First-principles data

Task: estimate the r2SCAN meta-GGA result for InBiO$_{4}$ (Cmmm, no. 65).
Answer: V/N 13.4 Å3/atom

Task: estimate the r2SCAN meta-GGA result for Ba2In3Ge (Pmm2).
Answer: V/N 33.9 Å3/atom